First-principles data

According to DFT (r2SCAN), ScSH in P-6m2 has a theoretical band gap of 1.2 eV.
According to DFT (PBEsol), RuSF in P3m1 has a theoretical band gap of 0.0 eV.
According to DFT (LDA), Al₂In₂N₃Sb in Pm, #6 (+1.5% isotropic strain within the (100) plane) has a theoretical band gap of 0.0 eV.
At the DD-r2SCANH level, SrO3 in Aea2 shows a theoretical band gap of 6.6 eV.
According to DFT (LDA), In₄N₃As in Pmm2, #25 has a theoretical band gap of 0.0 eV.
According to hybrid DFT (HSE06), Tl₂MgSiSe₄ in I4̄2m, #121 (-1% isotropic strain within the (001) plane) has a theoretical band gap of 1.2 eV.
According to PBEsol+DMFT, ZnCo₂V in P4/mmm, #123 has a theoretical band gap of 0.0 eV.
According to optB88-vdW, ScMo2B4 in Immm has a theoretical band gap of 0.0 eV.
At the DFT (PBEsol) level, InZr₂ in I4/mmm, #139 shows a theoretical band gap of 0.0 eV.
According to hybrid DFT (HSE06), Ag₂CaS₂ in P3̄m1, #164 has a theoretical band gap of 1.9 eV.
According to DSH, K2NaIrH6 in Fm-3m (-1.6% biaxial strain in the (110) plane) has a theoretical band gap of 5.9 eV.
According to HISS+SOC, Hg3In3As2PSe3 in Cm (+1.5% biaxial strain in the (010) plane) has a theoretical band gap of 0.5 eV.